Calculations on Co5CrO12 (P-1, #2) with r²SCAN+U+rVV10 yield a bulk over shear modulus of 1.81, a longitudinal sound speed of 5.24 km/s, a transverse sound speed of 2.96 km/s, a mean sound speed of 3.29 km/s, a Debye temperature of 455 K and a minimum lattice thermal conductivity of 1.3 W/(m K).
With r²SCAN+U, we obtain for VSe2O6 (P4cc, #103) a bulk over shear modulus of 1.40, a longitudinal sound speed of 4.31 km/s, a transverse sound speed of 2.61 km/s, a mean sound speed of 2.88 km/s, a Debye temperature of 358 K and a minimum lattice thermal conductivity of 0.92 W/(m K).
Calculations on Pt5GeSb (P4/mmm) with r2SCAN (remark: metallic, and in good metals electrons carry most of the heat) yield a bulk over shear modulus of 6.94, a longitudinal sound speed of 3.79 km/s, a transverse sound speed of 1.32 km/s, a mean sound speed of 1.50 km/s, a Debye temperature of 174 K and a minimum lattice thermal conductivity of 0.54 W/(m K).
With r2SCAN, we obtain for Ba2In4GaAl3 (P-4m2) (remark: metallic, and in good metals electrons carry most of the heat) a bulk over shear modulus of 1.90, a longitudinal sound speed of 3.79 km/s, a transverse sound speed of 2.10 km/s, a mean sound speed of 2.34 km/s, a Debye temperature of 234 K and a minimum lattice thermal conductivity of 0.50 W/(m K).
As measured, Lu2O3 (Mn2O3 type, Ia-3) has a longitudinal speed of sound of 5.073 km/s (polycrystal, 293 K, 96% dense, resonance), a transverse speed of sound of 2.772 km/s (polycrystal, 293 K, 96% dense, resonance) and a Debye temperature of 376.1 K (polycrystal, 293 K, from elastic constants, 96% dense). Calculations on monoclinic Lu2O3 (C2/m) with r2SCAN yield a bulk over shear modulus of 2.21, a longitudinal sound speed of 5.16 km/s, a transverse sound speed of 2.74 km/s, a mean sound speed of 3.07 km/s, a Debye temperature of 390 K and a minimum lattice thermal conductivity of 1.1 W/(m K).
With r²SCAN+U, we obtain for V5W3O20 (P-1, #2) a bulk over shear modulus of 2.31, a longitudinal sound speed of 5.96 km/s, a transverse sound speed of 3.13 km/s, a mean sound speed of 3.50 km/s, a Debye temperature of 447 K and a minimum lattice thermal conductivity of 1.3 W/(m K).
With r2SCAN, we obtain for Ag5Sn (C2/m, #12) (remark: metallic, and in good metals electrons carry most of the heat) a bulk over shear modulus of 4.13, a longitudinal sound speed of 3.53 km/s, a transverse sound speed of 1.51 km/s, a mean sound speed of 1.71 km/s, a Debye temperature of 193 K and a minimum lattice thermal conductivity of 0.53 W/(m K).
With r2SCAN, we obtain for double perovskite Sr2DyNbO6 a bulk over shear modulus of 1.90, a longitudinal sound speed of 6.40 km/s, a transverse sound speed of 3.56 km/s, a mean sound speed of 3.97 km/s, a Debye temperature of 489 K and a minimum lattice thermal conductivity of 1.3 W/(m K).
With r2SCAN, we obtain for HfRh6In5 (Cmmm, #65) (remark: metallic, and in good metals electrons carry most of the heat) a bulk over shear modulus of 2.54, a longitudinal sound speed of 4.83 km/s, a transverse sound speed of 2.45 km/s, a mean sound speed of 2.75 km/s, a Debye temperature of 321 K and a minimum lattice thermal conductivity of 0.83 W/(m K).
Calculations on HfZrAs2S2 (Imm2, #44) with r2SCAN (remark: metallic, and in good metals electrons carry most of the heat) yield a bulk over shear modulus of 1.52, a longitudinal sound speed of 5.43 km/s, a transverse sound speed of 3.22 km/s, a mean sound speed of 3.56 km/s, a Debye temperature of 397 K and a minimum lattice thermal conductivity of 0.92 W/(m K).
With r2SCAN, we obtain for Au2MnSn (P4/mmm, #123) (remark: metallic, and in good metals electrons carry most of the heat) a bulk over shear modulus of 5.84, a longitudinal sound speed of 3.15 km/s, a transverse sound speed of 1.17 km/s, a mean sound speed of 1.33 km/s, a Debye temperature of 149 K and a minimum lattice thermal conductivity of 0.43 W/(m K).
Calculations on Sr4CaFe5O15 (P4/m) with r²SCAN+U (remark: metallic, and in good metals electrons carry most of the heat) yield a bulk over shear modulus of 1.66, a longitudinal sound speed of 7.49 km/s, a transverse sound speed of 4.33 km/s, a mean sound speed of 4.81 km/s, a Debye temperature of 638 K and a minimum lattice thermal conductivity of 1.8 W/(m K).
Calculations on Ti5Zn (Cmmm, #65) with r2SCAN (remark: metallic, and in good metals electrons carry most of the heat) yield a bulk over shear modulus of 2.00, a longitudinal sound speed of 5.99 km/s, a transverse sound speed of 3.28 km/s, a mean sound speed of 3.66 km/s, a Debye temperature of 426 K and a minimum lattice thermal conductivity of 1.1 W/(m K).
Calculations on Tm2OsB6 (Pbam) with r2SCAN (remark: metallic, and in good metals electrons carry most of the heat) yield a bulk over shear modulus of 1.08, a longitudinal sound speed of 6.94 km/s, a transverse sound speed of 4.47 km/s, a mean sound speed of 4.91 km/s, a Debye temperature of 670 K and a minimum lattice thermal conductivity of 1.9 W/(m K).
Calculations on CrZrSbO6 (P42nm, #102) with r²SCAN+U yield a bulk over shear modulus of 2.05, a longitudinal sound speed of 7.81 km/s, a transverse sound speed of 4.25 km/s, a mean sound speed of 4.74 km/s, a Debye temperature of 624 K and a minimum lattice thermal conductivity of 1.8 W/(m K).
With r2SCAN, we obtain for Au3GaBi2 (Imm2, #44) (remark: metallic, and in good metals electrons carry most of the heat) a bulk over shear modulus of 5.43, a longitudinal sound speed of 2.76 km/s, a transverse sound speed of 1.06 km/s, a mean sound speed of 1.21 km/s, a Debye temperature of 127 K and a minimum lattice thermal conductivity of 0.34 W/(m K).
With r2SCAN, we obtain for LaAg(SO4)2 (P-1, #2) a bulk over shear modulus of 2.68, a longitudinal sound speed of 4.87 km/s, a transverse sound speed of 2.43 km/s, a mean sound speed of 2.73 km/s, a Debye temperature of 347 K and a minimum lattice thermal conductivity of 0.99 W/(m K).
With r2SCAN, we obtain for ScHfZr2N (P4/mmm, #123) (remark: metallic, and in good metals electrons carry most of the heat) a bulk over shear modulus of 1.86, a longitudinal sound speed of 5.50 km/s, a transverse sound speed of 3.08 km/s, a mean sound speed of 3.42 km/s, a Debye temperature of 383 K and a minimum lattice thermal conductivity of 0.92 W/(m K).
With r2SCAN, we obtain for Li2Cu2TeO6 (C2/m) a bulk over shear modulus of 1.63, a longitudinal sound speed of 5.26 km/s, a transverse sound speed of 3.06 km/s, a mean sound speed of 3.39 km/s, a Debye temperature of 458 K and a minimum lattice thermal conductivity of 1.3 W/(m K).
With r²SCAN+rVV10, we obtain for KLiThS3 (Cmcm, #63) a bulk over shear modulus of 1.73, a longitudinal sound speed of 3.81 km/s, a transverse sound speed of 2.17 km/s, a mean sound speed of 2.42 km/s, a Debye temperature of 245 K and a minimum lattice thermal conductivity of 0.53 W/(m K).
With r2SCAN, we obtain for La3RhIn3Ge2 (P-62m) (remark: metallic, and in good metals electrons carry most of the heat) a bulk over shear modulus of 1.58, a longitudinal sound speed of 4.25 km/s, a transverse sound speed of 2.49 km/s, a mean sound speed of 2.76 km/s, a Debye temperature of 283 K and a minimum lattice thermal conductivity of 0.61 W/(m K).
With r2SCAN, we obtain for HfZrAuN (Cmcm, #63) (remark: metallic, and in good metals electrons carry most of the heat) a bulk over shear modulus of 2.08, a longitudinal sound speed of 4.93 km/s, a transverse sound speed of 2.67 km/s, a mean sound speed of 2.98 km/s, a Debye temperature of 353 K and a minimum lattice thermal conductivity of 0.91 W/(m K).
Calculations on MnPd2Cu (P4/mmm, #123) with r2SCAN (remark: metallic, and in good metals electrons carry most of the heat) yield a bulk over shear modulus of 2.70, a longitudinal sound speed of 4.87 km/s, a transverse sound speed of 2.43 km/s, a mean sound speed of 2.72 km/s, a Debye temperature of 336 K and a minimum lattice thermal conductivity of 0.93 W/(m K).
With r2SCAN, we obtain for Ag2TiSnS4 (Pmn21) a bulk over shear modulus of 4.61, a longitudinal sound speed of 3.42 km/s, a transverse sound speed of 1.40 km/s, a mean sound speed of 1.59 km/s, a Debye temperature of 164 K and a minimum lattice thermal conductivity of 0.42 W/(m K).